crystal & space group & system & method & remark & result \\
\hline
TiPt$_5$P & P4/mmm, No. 123 & +3% biaxial strain in the (001) plane & r2SCAN & - & density of states within about 0.2 eV of the Fermi level 0.645 states/eV per atom; mean in-plane stress, positive in tension 8.338 GPa \\
Co$_4$Al$_3$Ge & P4/mmm, No. 123 & at 10 GPa & AM05 & - & density of states within about 0.2 eV of the Fermi level 0.572 states/eV per atom; spin polarisation near the Fermi level 18.08 %; largest spin moment on one atom 0.443 μB \\
δ-WN & P-6m2, No. 187 & - & LAK & - & density of states within about 0.2 eV of the Fermi level 0.493 states/eV per atom; mean Fermi velocity 7.315 10⁵ m/s \\
MnNiSn & P63/mmc & on the lattice of MnNiGe & HSE06 & - & density of states within about 0.2 eV of the Fermi level 0.353 states/eV per atom; spin polarisation near the Fermi level -47.50 %; largest spin moment on one atom 3.638 μB \\
Ir$_3$Ni & P4/mmm, No. 123 & on the lattice of Pt3Ni & vdW-DF-cx & - & density of states within about 0.2 eV of the Fermi level 1.299 states/eV per atom; mean Fermi velocity 3.668 10⁵ m/s \\
VPtGe & P2$_1$/m, No. 11 & - & HSE06 & - & density of states within about 0.2 eV of the Fermi level 0.333 states/eV per atom; shear modulus (Hill average) 83.84 GPa; Young's modulus (Hill average) 221.9 GPa; Poisson's ratio (Hill average) 0.323; longitudinal speed of sound in a polycrystal 5.103 km/s; transverse speed of sound in a polycrystal 2.608 km/s \\
LaMnSiN & P4/nmm, No. 129 & - & LDA & - & density of states within about 0.2 eV of the Fermi level 0.447 states/eV per atom; spin polarisation near the Fermi level 33.24 %; shear modulus (Hill average) 62.79 GPa; Young's modulus (Hill average) 166.7 GPa; elastic constant C11 204.1 GPa; elastic constant C12 151.8 GPa \\
Mn2Fe3Al4 & P-3m1 & at 12 GPa & r2SCAN & - & density of states within about 0.2 eV of the Fermi level 0.460 states/eV per atom; spin polarisation near the Fermi level -13.98 %; largest spin moment on one atom 3.026 μB \\
Pt3In & I4/mmm & +0.8% uniaxial strain along [110] & HSE06 & - & density of states within about 0.2 eV of the Fermi level 0.554 states/eV per atom; mean Fermi velocity 5.057 10⁵ m/s; energy relative to the unstrained cell 0.371 meV/atom; uniaxial stress, positive in tension 0.674 GPa \\
Mo$_2$GaC MAX phase & P6$_3$/mmc, No. 194 & -1.6% uniaxial strain along [0001] & r2SCAN & - & density of states within about 0.2 eV of the Fermi level 0.535 states/eV per atom; energy relative to the unstrained cell 1.251 meV/atom; uniaxial stress, positive in tension -2.260 GPa \\
Zr2Ir3CuSi4 & P-4m2 & +3% biaxial strain in the (001) plane & LDA & - & density of states within about 0.2 eV of the Fermi level 0.479 states/eV per atom \\
Mg4Ag3 & I4/mmm & - & r2SCAN & - & density of states within about 0.2 eV of the Fermi level 0.260 states/eV per atom \\
HfV$_3$C$_3$Si & R3m, No. 160 & - & r2SCAN+SOC & - & density of states within about 0.2 eV of the Fermi level 0.634 states/eV per atom \\
RbAuF$_4$ & P4/mmm, No. 123 & on the lattice of CsAuF4 & r2SCAN & - & density of states within about 0.2 eV of the Fermi level 0.156 states/eV per atom \\
Ru5Pt3 & C2/m & on the lattice of Fe5Pt3 & r2SCAN & - & density of states within about 0.2 eV of the Fermi level 0.976 states/eV per atom \\
Pt$_2$Sn$_3$ & P6$_3$/mmc, No. 194 & - & PBEsol & - & density of states within about 0.2 eV of the Fermi level 0.335 states/eV per atom \\
Ti3Sn & Pm-3m & - & MS2 & - & density of states within about 0.2 eV of the Fermi level 1.276 states/eV per atom \\
VAu$_2$ & Immm, No. 71 & - & r2SCAN & not the ground state; doubtful: it relaxed to a cell whose proportions differ from the given one's by over 8% & density of states within about 0.2 eV of the Fermi level 0.647 states/eV per atom; mean Fermi velocity 3.514 10⁵ m/s; spin polarisation near the Fermi level 53.48 %; shear modulus (Hill average) 42.22 GPa; Young's modulus (Hill average) 114.9 GPa; largest spin moment on one atom 2.119 μB \\
TiZnGa & P6$_3$/mmc, No. 194 & - & LDA & - & density of states within about 0.2 eV of the Fermi level 0.425 states/eV per atom \\
Fe$_3$Ni & Pm-3n, No. 223 & - & AM05 & - & density of states within about 0.2 eV of the Fermi level 1.198 states/eV per atom; spin polarisation near the Fermi level -53.32 %; largest spin moment on one atom 2.504 μB \\
Ca$_8$Cu & Fm-3m, No. 225 & - & r2SCAN & doubtful & density of states within about 0.2 eV of the Fermi level 1.143 states/eV per atom \\
AuCuZn$_4$ & C2/m, No. 12 & - & r2SCAN & - & density of states within about 0.2 eV of the Fermi level 0.197 states/eV per atom \\
Mn$_7$Co & R-3m, No. 166 & - & r2SCAN & - & density of states within about 0.2 eV of the Fermi level 0.724 states/eV per atom; spin polarisation near the Fermi level -56.24 %; largest spin moment on one atom 3.845 μB \\
Ca$_3$Ag$_2$Ga & P4/mmm, No. 123 & +2% biaxial strain in the (100) plane, other dimensions held & LDA & - & density of states within about 0.2 eV of the Fermi level 0.621 states/eV per atom \\